First-principles data

[r²SCAN+rVV10] β-Si3N4(10-10) (4.5 NH2 nm⁻², 4.5 NH nm⁻²) covered with 6.0 nm⁻² of adsorbed HCl, removal of one surface atom as NH3(g), periodic surface cell, 1.32 nm² in area (remark: not checked against measurements; an upper bound): E_removal (easiest site found, any ligands from the surface) = 1.23 eV
[HSE06//r²SCAN+rVV10] dimerized Si0.5Ge0.5(100) (2×1) with one H at each end of every dimer, after O adsorption at an areal density of 13.1 atoms per nm², removal of one surface atom as GeO(g), periodic surface cell, 1.23 nm² in area (remark: not checked against measurements; a rebuilt layer, which a real surface needn't reach; an upper bound; one random arrangement of the alloy): E_removal (easiest site found, any ligands from the surface) = 3.47 eV
[r²SCAN+rVV10] fluorinated anatase TiO2(001), with 4.7 terminal F per nm², after replacing 2.3 O per nm² by 2 F each, removal of one surface atom as TiF4(g), 1.28 nm² cell (remark: not checked against measurements; a rebuilt layer, which a real surface needn't reach; an upper bound): E_removal (easiest site found, any ligands from the surface) = 4.98 eV
[RPBE//r²SCAN+rVV10] Br/Ag(111) with 6.9 Br atoms nm⁻² adsorbed on the originally clean surface, removal of one surface atom as AgBr(g), periodic surface cell, 0.86 nm² in area (remark: not checked against measurements; a rebuilt layer, which a real surface needn't reach; an upper bound): E_removal (easiest site found, any ligands from the surface) = 0.73 eV
[HSE06//r²SCAN+rVV10] initially bare AlN(10-10) surface at HCl coverage of 9.7 nm⁻², removal of one surface atom as AlCl3(g), periodic surface cell, 0.93 nm² in area (remark: not checked against measurements; a rebuilt layer, which a real surface needn't reach; an upper bound): E_removal (easiest site found, any ligands from the surface) = 0.33 eV
[RPBE//r²SCAN+rVV10] initially adsorbate-free CoSi2(111) with an outermost Si-Co-Si trilayer, bearing 8.2 adsorbed O atoms per nm², removal of one surface atom as CoO(g), periodic surface cell, 1.10 nm² in area (remark: not checked against measurements; a rebuilt layer, which a real surface needn't reach; an upper bound): E_removal (easiest site found, any ligands from the surface) = 6.89 eV
[r²SCAN+rVV10] hydroxylated tetragonal SrTiO3(001) surface with SrO termination in reconstructed form, carrying OH that bridge two Sr and lattice OH, after 1.7 HF per nm² have adsorbed, removal of one surface atom as H2O(g), periodic surface cell, 1.21 nm² in area (remark: not checked against measurements; an upper bound): E_removal (easiest site found, any ligands from the surface) = 1.23 eV
[r²SCAN+rVV10] I adsorbed on clean Si(100)-p(2×2) with tilted dimers, 13.5 atoms/nm², removal of one surface atom as SiI2(g), periodic surface cell, 1.18 nm² in area (remark: not checked against measurements; a rebuilt layer, which a real surface needn't reach; an upper bound; may include the layer's own relaxation): E_removal (easiest site found, any ligands from the surface) = 1.26 eV
[HSE06//r²SCAN+rVV10] initially bare (10-10) surface of GaN after replacing 1.0 N per nm² with 3 F each, removal of one surface atom as GaF3(g), periodic surface cell, 0.99 nm² in area (remark: not checked against measurements; an upper bound): E_removal (easiest site found, any ligands from the surface) = 5.98 eV
[rev-vdW-DF2//r²SCAN+rVV10] diamond(100) slab with O surface coverage of 7.9 atoms per square nanometre, built from the bare (2×1) surface with symmetric dimers, removal of one surface atom as CO2(g), periodic surface cell, 1.01 nm² in area (remark: not checked against measurements; a rebuilt layer, which a real surface needn't reach; an upper bound; r2SCAN+rVV10's magnetism here may be an artefact): E_removal (easiest site found, any ligands from the surface) = 1.34 eV
[rev-vdW-DF2//r²SCAN+rVV10] Ge(111), with one H on each top Ge atom, after adsorbing 7.2 O per nm², removal of one surface atom as Ge(g), 1.25 nm² cell (remark: not checked against measurements; an upper bound): E_removal (easiest site found, any ligands from the surface) = 5.13 eV
[rev-vdW-DF2//r²SCAN+rVV10] 4H-SiC(000-1), with one H on each top C atom, after replacing 9.2 H per nm² by I, removal of one surface atom as SiI4(g), 0.98 nm² cell (remark: not checked against measurements; an upper bound; on the hexagonally stacked one of this polytype's two terraces; this coverage is unstable against its neighbours, or a lower structure was missed): E_removal (easiest site found, any ligands from the surface) = -2.70 eV
[RPBE//r²SCAN+rVV10] ZrN (100) surface, bare before adsorption, with 4.8 × 10¹⁴ O atoms/cm² adsorbed, removal of one surface atom as Zr(g), periodic surface cell, 0.84 nm² in area (remark: not checked against measurements; a rebuilt layer, which a real surface needn't reach; an upper bound): E_removal (easiest site found, any ligands from the surface) = 9.44 eV
[r²SCAN+rVV10] initially bare Nb(110), after adsorbing 3.3 Br per nm², removal of one surface atom as NbBr3(g), 0.92 nm² cell (remark: not checked against measurements; an upper bound): E_removal (easiest site found, any ligands from the surface) = 9.70 eV
[RPBE//r²SCAN+rVV10] initially bare cubic TaN(100), after replacing 5.2 N per nm² by 3 F each, removal of one surface atom as TaF5(g), 0.77 nm² cell (remark: not checked against measurements; a rebuilt layer, which a real surface needn't reach; an upper bound; its electronic state is in doubt; r2SCAN+rVV10's magnetism here may be an artefact; the slab may be too thin; the starting surface has a lower form): E_removal (easiest site found, any ligands from the surface) = 5.54 eV
[r²SCAN+rVV10] initially bare TiN(100), after adsorbing 11.2 I per nm², removal of one surface atom as TiI3(g), 0.71 nm² cell (remark: not checked against measurements; a rebuilt layer, which a real surface needn't reach; an upper bound): E_removal (easiest site found, any ligands from the surface) = 1.97 eV